Calculated properties

TASK gives a V_O–H complex near the a-Al$_{2}$O$_{3}$/bixbyite In$_{2}$O$_{3}$(001) interface (5.2 Å into the amorphous Al2O3 from interface 1) (remark: one site in one model; a metastable level in HSE06; the passivant doesn't stay bonded at the defect; includes a wider rearrangement of the stack; the same calculation in HSE06 missed its lab check) a transition level above valence band of bixbyite In2O3 (+2/+1) of 0.49 eV.